Computed values

PBEsol on HSE06 geometries predicts that Ga on Zn's site next to a vacancy of In in InGaZnO4 [P2/m] (Ga and Zn ordered in rows, charge -1, spin 1/2, on the In site with 6 O at a mean 2.19 Å, about Cs symmetry, nucleus: Ga with 5 O at 1.85 to 2.17 Å, 4.63 Å from the atom with the most spin, mean of 2 alike) (remark: the isotropic part lacks core polarization) has an isotropic hyperfine parameter a(⁶⁹Ga) of -9.79 MHz and a Ga-69 dipolar hyperfine constant A_dip (A∥ = A_iso + 2A_dip) of 0.45 MHz.

r²SCAN ΔSCF on r²SCAN+rVV10 geometries predicts that a C atom (in C4H9O; bonded to 2 H and 2 C; one of 2 alike) of reacted butanal (turned into C4H9O (with H from the slab, on Ru)) on (0001) surface of ruthenium with every fcc hollow occupied by one hydrogen atom (adsorbed at a surface density of 0.99 × 10¹⁴ per cm²) (remark: not checked against measurements; other products may be lower) has an initial-state part of the C 1s shift (relative to C bonded to 2 H and 2 C in gaseous butanal, 1.52 and 1.52 Å from its heavy neighbours, after adding the adsorbate-free surface's work function) of 0.41 eV.

RPBE//rev-vdW-DF2 predicts that cyclo[CCH(O)CH2CH2CCHCH2CH2](ads) + O(ads) → cyclo[CCH(O)CH2CH2CCHCH2CH](ads) + OH(ads) on Rh(111) (remark: only an estimate, as no saddle converged) has an energy barrier measured from the isolated adsorbed reactants of 1.14 eV.

r²SCAN+rVV10//rev-vdW-DF2 gives the TiF4* + SiCl3* → TiF3* + SiCl3F* step on the (111) surface of C54-phase TiSi2 with Si termination (remark: the same calculation in rev-vdW-DF2 missed its lab check; a lower path, on which other bonds change too, may exist; further bonds break past the saddle) an energy barrier measured from the isolated adsorbed reactants of 1.35 eV.

r²SCAN predicts that an O vacancy with extra NH, near the a-SiO2/a-InGaZnO4 interface (in the amorphous InGaZnO4, 6.4 Å away from interface 1) (remark: one site in one model; not checked against measurements) has an E_bind (>0 = bound) relative to free NH•, charge +1 before and after of 3.65 eV and an E_bind (>0 = bound) relative to free NH•, charge 0 before and after of 4.75 eV.

G0W0@r²SCAN + r²SCAN+rVV10 relaxation energies gives H at an interstitial site (H_i) in 2H-molybdenum diselenide [P6_3/mmc] (remark: not converged with the cell's size; not checked against measurements) an E(0/+) - E_VBM of 1.01 eV.

ωB97M(2) with measured sublimation enthalpies gives the reaction Mo((CH3)3CN)2Cl2(g) + 2 AlH3(N(CH3)3)(g) → Mo(s) + 2 AlCl(g) + 3/2 CH3C(CH2)CH3(g) + 2 N(CH3)3(g) + 2 HCN(g) + 5 H2(g) (remark: the same calculation in ωB97M-V missed its lab check) an enthalpy of reaction at 298 K of 5.72 eV.

r²SCAN on HSE06 geometries gives interstitial N in wurtzite GaN [P63mc] (charge +1, spin 1, about Cs symmetry, nucleus: N with 4 Ga at 1.91 to 1.96 Å, 2.87 Å from the atom with the most spin, mean of 4 alike) (remark: in a test radical the isotropic part was over 25% off the all-electron value) an isotropic ¹⁴N hfcc of 4.03 MHz and a ¹⁴N anisotropic hyperfine constant b (A∥ = a + 2b) of 0.98 MHz.

a collision-limit estimate on ωB97M(2)//PBE0-D3(BJ) predicts that the gas-phase reaction GeCl(OH)3 → GeCl(OH)2 + OH (remark: not checked against measurements) has a log10 of an upper bound on the high-pressure rate constant in s⁻¹ at 200 °C of -29.5, a log10 of an upper bound on the high-pressure rate constant in s⁻¹ at 300 °C of -21.1 and a log10 of an upper bound on the high-pressure rate constant in s⁻¹ at 400 °C of -15.3.

transition-state theory on r²SCAN+rVV10 gives the reaction SiH2(NEt2)2 → SiH2(NEt2)* + NEt2* (SiH2(NEt2)2 = bis(diethylamino)silane) on bare W(110) (1.13 nm² cell, gas at 10 Pa) (remark: this method missed its lab check on sticking probabilities; crowded by its periodic images; with estimated vibrations) a log10 of the prefactor of the reaction from the adsorbed state in s⁻¹ at 250 °C of 14.1 and a log10 of the rate constant from the adsorbed state in s⁻¹ at 250 °C of 10.5.

r²SCAN+rVV10 predicts that the reaction H(g) + Cl* → HCl(g) (abstraction by a radical) at a surface Si atom on otherwise H-covered (11-20) surface of 4H-SiC (with an H-terminated C neighbour, 1.07 nm² supercell) (remark: not checked against measurements) has a ΔE_ads before reaction (negative if bound) of -0.08 eV, an E_rxn (separated products vs. separated reactants) of 0.24 eV, a reaction energy to the adsorbed product state, referenced to the separated reactants, before desorption of 0.09 eV and a desorption energy of the gaseous product of 0.15 eV.

r²SCAN+rVV10 gives a 3-atom Rh cluster on α-cristobalite SiO2(101) with 4.9 Cl per nm² (lowest flat-lying form) (remark: the flat form may be barely stable, or a saddle) a shortest Rh-Rh internuclear distance in the cluster of 2.36 Å, a nearest-neighbour distance to surface Cl of 2.45 Å, a Bader charge transfer from the cluster to the support (positive when the cluster loses electrons) of 0.02 e, a total Hirshfeld spin moment of the cluster of 3.0 μ_B and a cluster adhesion energy referenced to the unrelaxed gas-phase cluster in its supported shape (positive means bound) of 1.24 eV.